LDA gives ordered Zr0.5Ti0.5Si (Pmc2_1, no. 26) a density of electronic states g(E) within roughly 0.2 eV on either side of the Fermi level of 0.315 states/eV per atom.
HSE06 predicts that the Fe-Rh compound FeRh4 (I4/m, no. 87) (remark: not the ground state) has a calculated energy gap of 0.00 eV.
PET-OMAD-S (machine-learned potential) predicts that magnesium silver phosphide (MgAg4P2) (P4_2/mnm, no. 136) has a bulk elastic modulus of 85 GPa.
SOGGA gives zinc lead fluoride (ZnPbF6) (R-3, no. 148) (ε_[1-100] = +3%, uniaxial) a lowest q = 0 optical phonon frequency ν_opt (minus sign if imaginary) of 108.3 cm⁻¹.
MACE-MPA-0 (machine-learned potential) gives Y2MnV3Al4C2 (Fmmm, no. 69) (remark: not the ground state) a ΔHf of -0.34 eV atom⁻¹.
r²SCAN gives HgZn4SeTe4 (Cm) a ΔHf of -0.52 eV atom⁻¹.
PET-OMat-S (machine-learned potential) predicts that the Ta-Mn-Rh compound Ta3MnRh4 (I4/mmm, no. 139) has a Voigt–Reuss–Hill shear modulus of 89.88 GPa, a Young's modulus E in the Hill approximation of 236.1 GPa, an elastic stiffness coefficient c11 of 325.6 GPa, an elastic stiffness coefficient c12 of 112.4 GPa, an elastic stiffness coefficient c13 of 170.1 GPa and an elastic stiffness coefficient c33 of 356.8 GPa.
PBEsol gives AlGaNP (P1, no. 1) (ε_[100] = +1.5%, uniaxial) a total energy per atom referenced to zero strain of 1.081 meV atom⁻¹ and a uniaxial normal stress (compression negative) of 1.745 GPa.
r²SCAN gives AgIn2AsS2 (I-4m2, no. 119) (at 1 GPa) a lowest q = 0 optical phonon frequency ν_opt (minus sign if imaginary) of 34.89 cm⁻¹.
r²SCAN predicts that aluminum niobium gallium antimonide (AlNb2GaSb2) (P-4m2, no. 115) has an atomic volume of 19.4 A^3/atom.
r²SCAN predicts that Hf3CO2 (Immm, no. 71) (+2% (001) biaxial strain, out-of-plane dimension fixed) has a lowest q = 0 optical phonon frequency ν_opt (minus sign if imaginary) of 74.19 cm⁻¹.
PET-MAD-S 1.6 (machine-learned potential) predicts that LaIrPoO6 (P312, no. 149) has a lowest q = 0 optical phonon frequency ν_opt (minus sign if imaginary) of -99.82 cm⁻¹.